Formula  Space group  System  Method  Distance from the Si atom to its nearest neighbour, S (charge +4) [Å]  Displacement of the Si atom from the lattice site (charge +4) [Å]  Distance from the Si atom to its nearest neighbour, S (charge +2) [Å]  Displacement of the Si atom from the lattice site (charge +2) [Å]  Distance from the Si atom to its nearest neighbour, S (charge 0) [Å]  Displacement of the Si atom from the lattice site (charge 0) [Å]
cubic CdS  F-43m, no. 216  silicon on the sulfur site  HSE  2.19  2.48  2.19  2.63  2.29  0.84